Simulation summary

crystal; space group; method; energy of formation [eV per atom]
monoclinic CdFeSe2; Cm, #8; PBEsol; -0.21